Calculated properties

Rh5Sb (Cmmm) / r2SCAN / average volume of rhodium atoms by Bader partitioning 14.5 Å³ / average volume of antimony atoms by Bader partitioning 15.1 Å³